DFT results

Within PET-OMAD-S (machine-learned potential), Mg2Ga3AlO8 in R3m (-1.5% biaxial strain in the (0001) plane) is found to have an E_strain of 5.416 meV atom⁻¹ and an average in-plane stress (tensile positive) of -5.764 GPa.

ordered Mg0.5Zn0.5S0.75Se0.25 in #6 (uniaxial strain ∥ [010]: +1.6%) was studied in PBEsol, where its E_strain equals 1.109 meV atom⁻¹ and its uniaxial stress (tension positive) equals 1.019 GPa.

rhombohedral Al4C3 in R-3m (-2% biaxial strain in the (10-10) plane) was studied in PET-OMAD-S (machine-learned potential), where its E_strain equals 9.737 meV atom⁻¹ and its average in-plane stress (tensile positive) equals -6.985 GPa.

LuScTe2BrCl in #25 (ε_biax = -3% in the (001) plane) was studied in rVV10, where its E_strain equals 18.08 meV atom⁻¹ and its average in-plane stress (tensile positive) equals -3.242 GPa.